Simulation summary

O_{B} in orthorhombic nickel monoboride (Cmcm) (25% O doping) was studied in vdW-DF-cx+U, where its density of electronic states g(E) within roughly 0.4 eV on either side of the Fermi level equals 0.396 states/eV per atom.

Within HISS, LaPtPdIn (R3m) is found to have a density of electronic states g(E) within roughly 0.4 eV on either side of the Fermi level of 0.409 states/eV per atom.

Ni_{Co} in tetragonal CoIrMo2 (P4/mmm) (1/8 substitution) was studied in HSEsol, where its density of electronic states g(E) within roughly 0.4 eV on either side of the Fermi level equals 0.459 states/eV per atom.

Within OFR2, Nb_{Ti} (next to 4 Bi and 8 Ti) in tetragonal BiTi7 (I4/mmm) (1/28 substitution) is found to have a density of electronic states g(E) within roughly 0.4 eV on either side of the Fermi level of 1.304 states/eV per atom.

Within rVV10, TaNbW2S8 (P3m1) is found to have a density of electronic states g(E) within roughly 0.4 eV on either side of the Fermi level of 0.359 states/eV per atom.

Na_{Ru} in tetragonal Al3Ru2 (I4/mmm) (1/10 substitution) was studied in r2SCAN, where its density of electronic states g(E) within roughly 0.4 eV on either side of the Fermi level equals 0.296 states/eV per atom.

monoclinic Ag2PtRh2Pd (C2/m) was studied in r2SCAN+rVV10, where its density of electronic states g(E) within roughly 0.4 eV on either side of the Fermi level equals 1.189 states/eV per atom and its mixing energy relative to RhPtAg and PdRhAg in the P2/m structure equals -2.829 meV atom⁻¹.

Within OFR2, rocksalt mercuric telluride (Fm-3m) is found to have a density of electronic states g(E) within roughly 0.4 eV on either side of the Fermi level of 0.534 states/eV per atom.

Mo substituting for Ta in Ta2Si (I4/mcm) (1 in 16) was studied in r2SCAN, where its density of electronic states g(E) within roughly 0.4 eV on either side of the Fermi level equals 0.564 states/eV per atom.

Within PBEsol, H_{i}^{×} in monoclinic Al4TaTi3 (C2/m) (32-site supercell) is found to have a density of electronic states g(E) within roughly 0.4 eV on either side of the Fermi level of 0.714 states/eV per atom.

Within HSE06, Ni_{Al}^{×} in orthorhombic AlNi3Co3Nb (Amm2) (32-site supercell) is found to have a density of electronic states g(E) within roughly 0.4 eV on either side of the Fermi level of 0.339 states/eV per atom, a near-E_F spin polarization of -12.75 %, a total spin moment per cell of 21.79 μB and a highest spin moment of any atom of 1.845 μB.

A neutral Ni vacancy (site 3 of 4) in LaY3Ni8 (Cm) (36-atom cell) was studied in mBEEF, where its density of electronic states g(E) within roughly 0.4 eV on either side of the Fermi level equals 0.641 states/eV per atom.

monoclinic La8AsP2NS3 (C2/m) was studied in PBEsol, where its density of electronic states g(E) within roughly 0.4 eV on either side of the Fermi level equals 0.607 states/eV per atom and its mixing energy relative to La8P3NS3 and La8As3NS3 in the R-3m structure equals 1.608 meV atom⁻¹.

orthorhombic Ni3Pt3Co (Imm2) was studied in r2SCAN+rVV10, where its density of electronic states g(E) within roughly 0.4 eV on either side of the Fermi level equals 0.980 states/eV per atom, its near-E_F spin polarization equals -63.13 % and its highest spin moment of any atom equals 2.170 μB.

Within rMS-RPBEl, cubic Ir7Mo (Fm-3m) is found to have a density of electronic states g(E) within roughly 0.4 eV on either side of the Fermi level of 0.764 states/eV per atom.

Within PBEsol, Al_{Ga} in NaCl-type gallium(II) telluride (1/27 substitution) (remark: doubtful) is found to have a density of electronic states g(E) within roughly 0.4 eV on either side of the Fermi level of 0.446 states/eV per atom.